Q: What does ωB97X-D3(BJ) give for gaseous Mg(OH)(OiPr) (name: hydroxo(isopropoxo)magnesium)?
A: The Hirshfeld charge on Mg is 0.78 e, the Hirshfeld charge on the hydroxyl group is -0.39 e and the isopropoxide ligand charge (Hirshfeld) is -0.39 e.

Q: What does B2GP-PLYP-D3(BJ)//ωB97X-D3(BJ) give for the ionizing collision of an electron with a free WSCl molecule producing WCl + S⁺ + 2e (remark: not checked against measurements)?
A: The thermochemical reaction threshold ΔE(0 K) is 15.98 eV.

Q: What does ωB97M-V//ωB97X-D3(BJ) give for the ionizing electron–Co(NH₂)₂ collision in the gas phase that yields the Co(NH₂) cation, a neutral NH₂ fragment and 2 free electrons (remark: not checked against measurements)?
A: The thermochemical reaction threshold ΔE(0 K) is 10.78 eV.

Q: What does HSE06 on r2SCAN geometries give for an O atom (bonded to 2 In, 1 Ga and 1 Zn at 2.04 to 2.22 Å) in amorphous InGaZnO_x (In/Ga/Zn molar ratio 4/1/1) (quenched sample no. 4, free of defects) (remark: such values missed their lab check; a learned potential made the glass)?
A: The oxygen-17 quadrupolar coupling C_Q is 3.27 MHz.